Calculated properties

FeRhSn4 (I422) was studied in r²SCAN, where its ρλ product along the least favorable axis equals 21.2 ×10⁻¹⁶ Ω m².
SmIrSi3 (I4mm) was studied in r²SCAN, where its ρλ product along the least favorable axis equals 20.4 ×10⁻¹⁶ Ω m².
SmRu4B4 (I41/acd) was studied in r²SCAN, where its ρλ product along the least favorable axis equals 28.3 ×10⁻¹⁶ Ω m².
Within r²SCAN, Ag14AuAs (Amm2, no. 38) is found to have a ρλ product along the least favorable axis of 17.7 ×10⁻¹⁶ Ω m².